Simulation summary

## Sc-substituted wurtzite AlN (16.7% cation-site substitution), zero stress, single Al40Sc8N48 SQS, monodomain state
r2SCAN+rVV10 results
clamped-ion piezoelectric constant e33: -0.49 C/m²
internal-strain part of the piezoelectric constant e33: 2.48 C/m²
clamped-ion elastic constant C33: 414 GPa

## polar o-phase of Hf0.5Zr0.5O2 (Pca2₁), (111)-oriented film, ε = +3% (biaxial), one Hf16Zr16O64 special quasirandom structure, monodomain, x1 along the long cell axis, x3 along P referenced to fluorite
r2SCAN+rVV10 results
clamped-ion piezoelectric constant e33: 0.61 C/m²
internal-strain part of the piezoelectric constant e33: -2.46 C/m²
clamped-ion elastic constant C33: 418 GPa

## polar orthorhombic (Pca21) ZrO2 with Gd on 6.25% of the cation sites and compensating vacancies on 1.56% of the O sites, (111) film at -1% biaxial strain, one quasi-random Zr30Gd2O63 cell, single domain, axis 1 the long one and 3 along the polarization as counted from fluorite
r2SCAN+rVV10 results
remark: functionals disagree widely
clamped-ion piezoelectric constant e33: 0.61 C/m²
internal-strain part of the piezoelectric constant e33: -1.96 C/m²

## lithium- and yttrium-codoped wurtzite ZnO, with 16.7% and 16.7% of cation sites occupied, respectively, zero stress, single Zn32Li8Y8O48 SQS, monodomain state
r2SCAN+rVV10 results
clamped-ion piezoelectric constant e33: -0.45 C/m²
internal-strain part of the piezoelectric constant e33: 2.13 C/m²
clamped-ion elastic constant C33: 270 GPa

## wurtzite ZnO with Be on 16.7% of the cation sites, stress-free, one quasi-random Zn40Be8O48 cell, single domain
r2SCAN+rVV10 results
clamped-ion piezoelectric constant e33: -0.66 C/m²
internal-strain part of the piezoelectric constant e33: 1.88 C/m²
clamped-ion elastic constant C33: 340 GPa

## Gd-substituted wurtzite Al0.83Sc0.17N (4.17% cation-site substitution), zero stress, single Al38Sc8Gd2N48 SQS, monodomain state
r2SCAN+rVV10 results
clamped-ion piezoelectric constant e33: -0.51 C/m²
internal-strain part of the piezoelectric constant e33: 2.42 C/m²
clamped-ion elastic constant C33: 401 GPa

## magnesium- and zirconium-codoped wurtzite AlN, with 16.7% and 16.7% of cation sites occupied, respectively, zero stress, single Al32Mg8Zr8N48 SQS, monodomain state
r2SCAN+rVV10 results
clamped-ion piezoelectric constant e33: -0.48 C/m²
internal-strain part of the piezoelectric constant e33: 2.84 C/m²
clamped-ion elastic constant C33: 388 GPa

## polar orthorhombic (Pca21) HfO2 with Mg on 3.12% of the cation sites and compensating vacancies on 1.56% of the O sites, (111) film at -1% biaxial strain, one quasi-random Hf31MgO63 cell, single domain, axis 1 the long one and 3 along the polarization as counted from fluorite
r2SCAN+rVV10 results
clamped-ion piezoelectric constant e33: 0.58 C/m²
internal-strain part of the piezoelectric constant e33: -1.99 C/m²
clamped-ion elastic constant C33: 458 GPa

## Pca2_1 ZrO2:Al with 6.25% Al on the cation sublattice and 1.56% compensating plus 3.12% uncompensated V_O on the O sublattice, zero stress, single Zr30Al2O61 SQS, single domain, axis 1 ∥ long axis, axis 3 ∥ P (fluorite reference)
r2SCAN+rVV10 results
clamped-ion piezoelectric constant e33: 0.56 C/m²
internal-strain part of the piezoelectric constant e33: -1.73 C/m²
clamped-ion elastic constant C33: 417 GPa

## polar orthorhombic (Pca21) Hf0.5Zr0.5O2 with Y on 3.12% of the cation sites and H on 1.56% of the anion sites, stress-free, one quasi-random Zr16Hf15YO63H cell, single domain, axis 1 the long one and 3 along the polarization as counted from fluorite
r2SCAN+rVV10 results
clamped-ion piezoelectric constant e33: 0.62 C/m²
internal-strain part of the piezoelectric constant e33: -2.11 C/m²
clamped-ion elastic constant C33: 432 GPa

## Pca2₁ ZrO2 with 6.25% Ce on the cation sites, zero stress, single Zr30Ce2O64 SQS, single domain, axis 1 ∥ long axis, axis 3 ∥ P (fluorite reference)
r2SCAN+rVV10 results
clamped-ion piezoelectric constant e33: 0.66 C/m²
internal-strain part of the piezoelectric constant e33: -2.44 C/m²
clamped-ion elastic constant C33: 416 GPa

## lanthanum-doped Hf0.5Zr0.5O2 in the polar Pca2_1 phase, La on 6.25% of cation sites with compensating V_O on 1.56% of O sites, zero stress, single Hf15Zr15La2O63 SQS, single domain, axis 1 ∥ long axis, axis 3 ∥ P (fluorite reference)
r2SCAN+rVV10 results
clamped-ion piezoelectric constant e33: 0.60 C/m²
internal-strain part of the piezoelectric constant e33: -2.13 C/m²
clamped-ion elastic constant C33: 421 GPa

## wurtzite AlN:O with 6.25% anion-site substitution and 2.08% of cation sites vacant for charge compensation, (0001) film at +1% biaxial strain, Al47N45O3 cell, single domain
r2SCAN+rVV10 results
clamped-ion piezoelectric constant e33: -0.37 C/m²
internal-strain part of the piezoelectric constant e33: 2.03 C/m²
clamped-ion elastic constant C33: 440 GPa

## Er-substituted wurtzite AlN (4.17% cation-site substitution), zero stress, single Al46Er2N48 SQS, monodomain state
r2SCAN+rVV10 results
clamped-ion piezoelectric constant e33: -0.45 C/m²
internal-strain part of the piezoelectric constant e33: 2.02 C/m²
clamped-ion elastic constant C33: 456 GPa

## nickel-doped HfO2 in the polar Pca2_1 phase, Ni on 9.38% of cation sites with compensating V_O on 4.69% of O sites, zero stress, single Hf29Ni3O61 SQS, single domain, axis 1 ∥ long axis, axis 3 ∥ P (fluorite reference)
r2SCAN+rVV10 results
clamped-ion piezoelectric constant e33: 0.51 C/m²
internal-strain part of the piezoelectric constant e33: -1.51 C/m²
clamped-ion elastic constant C33: 436 GPa

## polar o-HfO2 co-doped on the cation sublattice with Sc (6.25%) and W (3.12%), zero stress, single Hf29Sc2WO64 SQS, single domain, axis 1 ∥ long axis, axis 3 ∥ P (fluorite reference)
r2SCAN+rVV10 results
clamped-ion piezoelectric constant e33: 0.62 C/m²
internal-strain part of the piezoelectric constant e33: -2.07 C/m²
clamped-ion elastic constant C33: 454 GPa

## polar orthorhombic (Pca21) ZrO2 with Nb on 6.25% of the cation sites and N on 3.12% of the anion sites, zero stress, single Zr30Nb2O62N2 SQS, single domain, axis 1 ∥ long axis, axis 3 ∥ P (fluorite reference)
r2SCAN+rVV10 results
clamped-ion piezoelectric constant e33: 0.66 C/m²
internal-strain part of the piezoelectric constant e33: -2.35 C/m²
clamped-ion elastic constant C33: 429 GPa

## In-substituted wurtzite GaN (33.3% cation-site substitution), (0001) monodomain film, in-plane biaxial strain +1%, a single quasi-random Ga32In16N48 configuration
r2SCAN+rVV10 results
clamped-ion piezoelectric constant e33: -0.81 C/m²
internal-strain part of the piezoelectric constant e33: 1.93 C/m²
clamped-ion elastic constant C33: 389 GPa

## polar orthorhombic (Pca21) ZrO2 with La on 3.12% of the cation sites and Ta on 3.12% of the cation sites, stress-free, one quasi-random Zr30LaTaO64 cell, single domain, axis 1 the long one and 3 along the polarization as counted from fluorite
r2SCAN+rVV10 results
clamped-ion piezoelectric constant e33: 0.66 C/m²
internal-strain part of the piezoelectric constant e33: -2.48 C/m²
clamped-ion elastic constant C33: 419 GPa

## wurtzite-type AlN substituted with magnesium on 18.8% of the cation sites and compensating nitrogen vacancies on 6.25% of the nitrogen sites, zero stress, single Al39Mg9N45 SQS, monodomain state
r2SCAN+rVV10 results
clamped-ion piezoelectric constant e33: -0.24 C/m²
internal-strain part of the piezoelectric constant e33: 2.16 C/m²
clamped-ion elastic constant C33: 383 GPa

## B-substituted wurtzite AlN (6.25% cation-site substitution), zero stress, single Al45B3N48 SQS, monodomain state
r2SCAN+rVV10 results
clamped-ion piezoelectric constant e33: -0.45 C/m²
internal-strain part of the piezoelectric constant e33: 1.87 C/m²
clamped-ion elastic constant C33: 490 GPa

## Sc-substituted wurtzite AlN (25% cation-site substitution), (0001) monodomain film, in-plane biaxial strain -2%, a single quasi-random Al36Sc12N48 configuration
r2SCAN+rVV10 results
clamped-ion piezoelectric constant e33: -0.63 C/m²
internal-strain part of the piezoelectric constant e33: 2.29 C/m²
clamped-ion elastic constant C33: 422 GPa

## Pca2_1 HfO2:Sc with 6.25% Sc on the cation sublattice and 1.56% compensating plus 1.56% uncompensated V_O on the O sublattice, zero stress, single Hf30Sc2O62 SQS, single domain, axis 1 ∥ long axis, axis 3 ∥ P (fluorite reference)
r2SCAN+rVV10 results
clamped-ion piezoelectric constant e33: 0.58 C/m²
internal-strain part of the piezoelectric constant e33: -1.93 C/m²
clamped-ion elastic constant C33: 442 GPa

## sodium- and gallium-codoped wurtzite ZnO, with 8.33% and 8.33% of cation sites occupied, respectively, zero stress, single Zn40Na4Ga4O48 SQS, monodomain state
r2SCAN+rVV10 results
clamped-ion piezoelectric constant e33: -0.58 C/m²
internal-strain part of the piezoelectric constant e33: 1.93 C/m²
clamped-ion elastic constant C33: 297 GPa